{"compound": "Zn4Pt3Ni", "space_group": "P2/m", "method": "r²SCAN", "ΔE_f [eV/atom]": -0.52}